Computed values

* TaAs (tantalum monoarsenide) (I41md, #109), self-supporting film (orientation (100), thickness 0.52 nm), 3 ML, T = 300 K, I ∥ [001]: r²SCAN (remark: not checked against measurements) ballistic conductance per width 1.20 G₀/nm, ballistic conductance per cross-sectional area 0.181 ×10¹⁵ S/m², ratio to the bulk's ballistic conductance per area 9.77, ratio to the bulk's conductivity (at the same constant relaxation time) 7.63
* unsupported (111) nanosheet of 5 cation layers taken from the cubic P-43m polymorph of HfO2, at +1.5% biaxial strain, bare, held to its symmetry: r²SCAN+rVV10 (remark: the same calculation in HSE06 missed its lab check; keeps its phase only while its symmetry is held; the k-mesh can miss a band edge) ionisation energy (from the bulk band edge, polarization's positive face) 7.59 eV, ionisation energy (from the bulk band edge, polarization's negative face) 7.54 eV
* non-crystalline In–Ga–Zn oxide with [In]:[Ga]:[Zn] = 1:3:2, O atom (neighbours Ga at 1.84 Å (which has 3 O), Zn at 1.94 Å (4 O), In at 2.07 Å (5 O); 2.95 Å from the defect) at an O vacancy holding one H (charge 0; as H on metal; the missing O was bonded to 3 Ga; nearest metals Ga at 1.8 Å, Ga at 1.8 Å, Ga at 2.0 Å, Ga at 3.5 Å and Zn at 3.5 Å): HSE06 on r²SCAN geometries (remark: a learned potential made the glass; it may ionize in a larger cell; this form is never the stable one in HSE06) net s spin on the atom (in its PAW sphere) 0.006 electrons, net p spin on the atom (in its PAW sphere) 0.041 electrons
* amorphous Si3N4 with 4.3 NH2 and 4.3 NH per nm², etch step (*N)3Si(NH2) + HF(g) + HF(g) → (*N)2SiF(NH2) + *NH + HF(g) (HF breaking the Si-N back bond, with a second HF as the proton's relay), Si site with initial Si–N bond lengths of 1.73, 1.73, 1.79 and 1.79 Å, cell area 1.16 nm²: ωB97M-V//r²SCAN+rVV10 (remark: not checked against measurements; its edge-sharing tetrahedra may be unusually reactive; one patch of a glass that a learned potential made; one site of one small amorphous model; the surface is metastable, as it has a lower form) reaction energy (from the separated reactants to the separated products) -1.95 eV, reaction energy (from the separated reactants to the adsorbed products, before desorption) -2.69 eV, desorption energy of the gaseous product 0.74 eV